* C (Fd-3m), Be on C's site next to interstitial H, charge 0, spin 1/2, about Cs symmetry, nucleus: C with 4 C at 1.53 to 1.56 Å, 2.41 Å from the atom with the most spin: r²SCAN on HSE06 geometries (remark: probably depends on the cell's size; in a test radical the isotropic part was over 25% off the all-electron value) isotropic ¹³C hyperfine coupling a 14.3 MHz, axial ¹³C hyperfine coupling b (A∥ = a + 2b) 4.61 MHz
* 4H-SiC (#186), pair made of beryllium on the silicon site and scandium on the silicon site (Be<sub>Si</sub>–Sc<sub>Si</sub>), 4H polytype, charge 0, spin 1/2, on the quasi-cubic site of Si and the quasi-cubic site of Si, about C1 symmetry, nucleus: C with 4 Si at 1.87 to 1.89 Å, 3.62 Å from the atom with the most spin: PBEsol on HSE06 geometries isotropic ¹³C hyperfine coupling a 7.65 MHz, axial ¹³C hyperfine coupling b (A∥ = a + 2b) 2.69 MHz, net spin on the atom (in its Voronoi cell) 0.025 electrons
* h-BN (#194), pair made of a boron-on-nitrogen antisite and carbon on the nitrogen site (B<sub>N</sub>–C<sub>N</sub>), at the measured lattice, charge 0, spin 1/2, about C1 symmetry, nucleus: C with 4 B at 1.50 to 1.87 Å, part of the defect, 1.87 Å from the atom with the most spin: DD-PBE0 on HSE06 geometries isotropic ¹³C hyperfine coupling a 12.6 MHz, axial ¹³C hyperfine coupling b (A∥ = a + 2b) 9.27 MHz, net spin on the atom (in its Voronoi cell) 0.075 electrons